Computed values

reaction SiN(C(CH3)(NCH(CH3)2))(CH(CH3)2)* → iPr-amd* + Si* on Ni-terminated δ-Ni2Si(100) (axes b < a < c), iPr-amd: N,N'-diisopropylacetamidinate
functional: optB88-vdW//rev-vdW-DF2
remark: the same calculation in rev-vdW-DF2 missed its lab check; the surface itself rearranges
activation barrier from the adsorbed reactant: 0.97 eV

forward step Co(CH3C(O)CHC(CH2)O)* → Co* + CH3C(O)CHC(CH2)O* on the mixed Co/Si-terminated CoSi(100) surface
functional: optB88-vdW//rev-vdW-DF2
remark: the same calculation in rev-vdW-DF2 missed its lab check; DFT didn't follow the whole path
activation barrier from the adsorbed reactant: 1.21 eV

the reaction Ru(Me-amd)2(CO)* → Ru(Me-amd)(CO)* + Me-amd* on Ru(0001), Me-amd: N,N'-dimethylacetamidinate
functional: r²SCAN+rVV10//rev-vdW-DF2
remark: the same calculation in rev-vdW-DF2 missed its lab check
activation barrier from the adsorbed reactant: 0.53 eV

W(OH)F4(a) → WOF4(a) + H(a) on the W(110) facet
functional: rev-vdW-DF2
remark: this method missed its lab check
activation barrier from the adsorbed reactant: 0.67 eV

surface reaction SiI2CH3* → CH3* + SiI2* on the Si termination of TiSi(210) indexed with b < c < a
functional: rev-vdW-DF2
remark: this method missed its lab check; further bonds break past the saddle
activation barrier from the adsorbed reactant: 1.80 eV

elementary step *CNH → *CN + *H over Sc/Si-terminated ScSi(010) (lattice parameters ordered c < a < b)
functional: RPBE//rev-vdW-DF2
activation barrier from the adsorbed reactant: 0.93 eV

the reaction Al(CH2CHCH2)I* → Al(CH2CHCH2)* + I* on Al/Co-terminated CoAl(110)
functional: optB88-vdW//rev-vdW-DF2
remark: the same calculation in rev-vdW-DF2 missed its lab check
activation barrier from the adsorbed reactant: 0.09 eV

CH3CH2C(O)CHCHCHCH(a) → CH3CHC(O)CHCHCHCH(a) + H(a) on the Ir(111) facet
functional: rev-vdW-DF2
remark: this method missed its lab check
activation barrier from the adsorbed reactant: 0.49 eV

loss of one Br atom from adsorbed MoO2Br2 to the Mo(110) surface, leaving MoO2Br* and Br*, at an oxygen precoverage of 10.7 atoms per nm², cell cross-section 1.12 nm^2
functional: r²SCAN+rVV10//rev-vdW-DF2
remark: the same calculation in rev-vdW-DF2 missed its lab check on clean surfaces' barriers; the layer rearranges into a higher form than its reference, and a lower one may exist; it may split as it lands; the layer has a lower arrangement that the search missed; the barrier may be too high, as the path starts above the reactants' lowest state
activation barrier from the adsorbed reactant: 0.66 eV

transfer of one hydrogen atom from adsorbed Mo(NH2)F6 to the Mo/N-terminated β-Mo2N(001) surface to leave adsorbed Mo(NH)F6
functional: r²SCAN+rVV10//rev-vdW-DF2
remark: the same calculation in rev-vdW-DF2 missed its lab check; may include the slab's own magnetism
activation barrier from the adsorbed reactant: 1.37 eV

elementary step CH2OH* + * → CH2* + OH* on Al-terminated Al3Ta(110)
functional: RPBE//rev-vdW-DF2
activation barrier from the adsorbed reactant: 0.69 eV

dissociation of adsorbed CH2CCCHCHCH into adsorbed CH2CCCHCHC and H on the Al/Ir-terminated IrAl(110) surface
functional: r²SCAN+rVV10//rev-vdW-DF2
remark: the same calculation in rev-vdW-DF2 missed its lab check
activation barrier from the adsorbed reactant: 1.01 eV

the reaction SiH3SiH2SiH2* → SiH2SiH2* + SiH3* on Si-terminated NiSi2(111)
functional: rev-vdW-DF2
remark: this method missed its lab check
activation barrier from the adsorbed reactant: 0.83 eV

SiClF3* ⟶ SiClF2* + F* at the Si-terminated (011) facet of IrSi (lattice constants b < a < c)
functional: r²SCAN+rVV10//rev-vdW-DF2
remark: the same calculation in rev-vdW-DF2 missed its lab check
activation barrier from the adsorbed reactant: 0.61 eV
energy of the transition state relative to the gas-phase reactant: 0.22 eV

reaction CO* → C* + O* on Ni/Si-terminated NiSi(111) precovered with 13.0 Si per nm², cell cross-section 1.16 nm^2
functional: r²SCAN+rVV10//rev-vdW-DF2
remark: the same calculation in rev-vdW-DF2 missed its lab check on clean surfaces' barriers; the surface itself rearranges
activation barrier from the adsorbed reactant: 0.66 eV
reverse activation barrier from the separately adsorbed products: 2.00 eV
energy of the transition state relative to the gas-phase reactant: 0.37 eV

formation of N(CH3)2* and SiCl3* from SiCl3N(CH3)2* on (021)-oriented C49-TiSi2 with silicon termination (axis convention a < c < b)
functional: r²SCAN+rVV10//rev-vdW-DF2
remark: the same calculation in rev-vdW-DF2 missed its lab check; only an estimate, as no saddle converged
activation barrier from the adsorbed reactant: 1.79 eV
energy of the transition state relative to the gas-phase reactant: 1.10 eV

the reaction CH3CO* → CH3* + CO* on Co(0001)
functional: optB88-vdW//rev-vdW-DF2
remark: the same calculation in rev-vdW-DF2 missed its lab check
activation barrier from the adsorbed reactant: 0.87 eV

CH2C* → CHC* + H* on the Si-terminated TaSi2(10-12) surface
functional: rev-vdW-DF2
remark: this method missed its lab check; the surface itself rearranges
activation barrier from the adsorbed reactant: 1.13 eV

cleavage of a bond to H in BHN(C(CH3)(NCH3))(CH3)* forming BN(C(CH3)(NCH3))(CH3)* and H* on copper (111)
functional: r²SCAN+rVV10//rev-vdW-DF2
remark: the same calculation in rev-vdW-DF2 missed its lab check
activation barrier from the adsorbed reactant: 0.32 eV

F loss from Ta(NH2)F* to give Ta(NH2)* and F* on the N-terminated (10-11) facet of epsilon-TaN
functional: RPBE//rev-vdW-DF2
activation barrier from the adsorbed reactant: 1.02 eV

the reaction CH2CCHCC* → CHCCHCC* + H* on Al/Ni-terminated NiAl(110)
functional: optB88-vdW//rev-vdW-DF2
remark: the same calculation in rev-vdW-DF2 missed its lab check
activation barrier from the adsorbed reactant: 1.24 eV

dissociation of Rh(acac)3* into Rh(acac)2* and acac* on Rh(111) with 5.1 preadsorbed O atoms per nm², 1.57 nm² cell, acac: acetylacetonate
functional: RPBE//rev-vdW-DF2
remark: DFT didn't follow the whole path; the reactant is unbound in this method, so this means little
activation barrier from the adsorbed reactant: 0.84 eV

elementary step cyclo-C6* → open-chain C6* over Al-terminated Al3Ti(110), chain-C6: a chain of bare carbon atoms, ring-C6: a ring of bare carbon atoms
functional: r²SCAN+rVV10//rev-vdW-DF2
remark: the same calculation in rev-vdW-DF2 missed its lab check; the surface itself rearranges
activation barrier from the adsorbed reactant: 0.81 eV

the reaction Al(acac)(CH3)* → Al(acac)* + CH3* on Ni(111), acac: acetylacetonate
functional: r²SCAN+rVV10//rev-vdW-DF2
remark: the same calculation in rev-vdW-DF2 missed its lab check; the barrier may be too low, as DFT didn't follow the whole path
activation barrier from the adsorbed reactant: 1.02 eV

loss of one Br atom from adsorbed SiH3Br to the surface, forming SiH3* and Br*, on Si-terminated WSi2(112) in the tetragonal phase
functional: rev-vdW-DF2
remark: this method missed its lab check
activation barrier from the adsorbed reactant: 0.18 eV
energy of the transition state relative to the gas-phase reactant: -0.21 eV

the reaction SiH2N(CH3)2* → SiHN(CH3)2* + H* on Si-terminated CoSi2(111)
functional: RPBE//rev-vdW-DF2
activation barrier from the adsorbed reactant: 0.59 eV

breakdown of surface-bound Al(C2H5)3 to adsorbed Al(C2H5)2 and C2H5 fragments on Al-terminated θ-CuAl2(001) already covered by 1.1 × 10¹⁴ acac ligands/cm², 1.83 nm² cell, acac: acetylacetonate
functional: r²SCAN+rVV10//rev-vdW-DF2
remark: the same calculation in rev-vdW-DF2 missed its lab check on clean surfaces' barriers; the surface itself rearranges; it may split as it lands
activation barrier from the adsorbed reactant: 0.36 eV

cleavage of Al(CH3)3Br* into Al(CH3)2Br* and CH3* on γ-TiAl(110) terminated by Al
functional: r²SCAN+rVV10//rev-vdW-DF2
remark: the same calculation in rev-vdW-DF2 missed its lab check; the slab's lower magnetic state isn't used
activation barrier from the adsorbed reactant: 0.69 eV

decomposition of Al(N(CH3)2)2Cl* to Al(N(CH3)2)Cl* and N(CH3)2* on the Al/Sc-terminated (111) surface of Al3Sc
functional: r²SCAN+rVV10//rev-vdW-DF2
remark: the same calculation in rev-vdW-DF2 missed its lab check
activation barrier from the adsorbed reactant: 0.70 eV
energy of the transition state relative to the gas-phase reactant: -1.54 eV

MoSi2(112) surface reaction (CH3)3CN* → CH3C(CH2)(CH3)N* + H* (tetragonal structure, Si-terminated slab, 16.9 at./nm² of preadsorbed Si), cell cross-section 1.24 nm^2
functional: rev-vdW-DF2
remark: this method missed its lab check on clean surfaces' barriers; the surface itself rearranges; the layer rearranges into a lower form than its reference; the layer has a lower arrangement that the search missed; counts from the reactant's rearranged layer
activation barrier from the adsorbed reactant: 2.04 eV
reverse activation barrier from the separately adsorbed products: 2.65 eV

the reaction SiCl3N(CH3)2* → SiCl2N(CH3)2* + Cl* on Si-terminated ZrSi2(021) (axes c < a < b)
functional: RPBE//rev-vdW-DF2
remark: the reactant is unbound in this method, so this means little
activation barrier from the adsorbed reactant: 0.87 eV